Within PBEsol, a neutral vacant La site in LaRhGe2 (Cmcm) (32-atom cell, chemical potentials of the pure elements) is found to have a formation energy E_f of 4.8 eV. Within r²SCAN+SOC, neutral Nb on the Mo site in Ta6NbMo (Cmmm) (32-atom cell, chemical potentials of the pure elements) (remark: doubtful: it includes the strain energy of another functional's geometry) is found to have a formation energy E_f of 0.3 eV. A neutral Fe vacancy (next to 6 Co and 2 Ni) in Fe4Co3Ni (Pmmm) (32-atom cell, from the pure elements) was studied in MACE-MPA-0 (machine-learned potential), where its formation energy E_f equals 1.7 eV. Within r2SCAN, a neutral O vacancy in ScPbIO6 (P312) (27-atom cell, from the pure elements) is found to have a formation energy E_f of 2.2 eV. A neutral vacant vanadium site in ordered VW2.5Mo2.5 (C2/m) (36-atom cell, chemical potentials of the pure elements) was studied in r2SCAN, where its formation energy E_f equals 4.2 eV. A neutral vacant Cu site (8-fold site) in TiCu5In2 (P4/mmm) (32-atom cell, chemical potentials of the pure elements) was studied in optPBE-vdW (remark: doubtful: it includes the strain energy of another functional's geometry), where its formation energy E_f equals 0.3 eV. Within PBEsol, a neutral Sr vacancy in SrInSn4 (Immm) (24-atom cell, from the pure elements) is found to have a formation energy E_f of 2.8 eV. Within r2SCAN, a neutral Sr vacancy (site 2 of 2) in BaSr3S4 (P4/mmm) (32-atom cell, from the pure elements) is found to have a formation energy E_f of 8.0 eV. Within r2SCAN, a neutral O interstitial in La6SnO12 (R-3) (38-atom cell, from the pure elements) is found to have a formation energy E_f of 0.2 eV. Neutral vanadium on the Ti site (12-fold site) in TiVCSi (Pmm2) (32-atom cell, chemical potentials of the pure elements) was studied in PBEsol, where its formation energy E_f equals 0.4 eV. Within TPSS, a neutral vacant Mo site (next to 11 Al and 1 Ti) in TiMo2Al8 (Cm) (33-atom cell, chemical potentials of the pure elements) (remark: doubtful: it includes the strain energy of another functional's geometry) is found to have a formation energy E_f of 2.1 eV. A neutral Li interstitial defect in YIn6GaN8 (P-42m) (32-atom cell, chemical potentials of the pure elements) was studied in MACE-MPA-0 (machine-learned potential), where its formation energy E_f equals -0.1 eV.